When a free-standing 1.19 nm thick (0001) film of cobalt metal (Co) (P6$_{3}$/mmc, No. 194) (thickness: 6 atomic layers, top-side adsorbate: ordered Cl at 9.6 atoms/nm², temperature: 300 K, transport direction: [11$\bar{2}$0]) is calculated with PBEsol (remark: not checked against measurements; the adsorbed atoms are so close that they probably repel and overlap), the ballistic conductance per unit width is 14.8 G₀/nm, the ballistic conductance per unit cross-sectional area is 0.963 ×10¹⁵ S/m², the area-normalized ballistic conductance relative to bulk is 0.863, the fraction of bulk conductivity at the same constant scattering time is 0.757 and the majority-spin ballistic conductance fraction G$_{maj}$/(G$_{maj}$ + G$_{min}$) is 43 %.
When a free-standing 2.96 nm thick (101) film of diplatinum silicide (Pt$_{2}$Si) (I4/mmm, No. 139) (atomic layers: 27, termination: Pt on Si (both faces), unrelaxed first interlayer spacing: 0.82 Å, temperature: 300 K, current direction: [1$\bar{1}$$\bar{1}$]) is calculated with RPBE on rescaled r2SCAN geometries (remark: not checked against measurements), the ballistic conductance per unit width is 17.9 G₀/nm, the ballistic conductance per unit cross-sectional area is 0.462 ×10¹⁵ S/m², the area-normalized ballistic conductance relative to bulk is 0.590 and the fraction of bulk conductivity at the same constant scattering time is 0.443.